According to r²SCAN+U, BaYbFe4O7 (P21) has a gap slope with pressure of 6.7 meV/GPa, a calculated gap slope with log volume of -0.77 eV, a calculated least direct gap slope with log volume of -1.00 eV, a log moment slope with log volume of 0.09 and a hydrostatic bulk modulus of 114 GPa.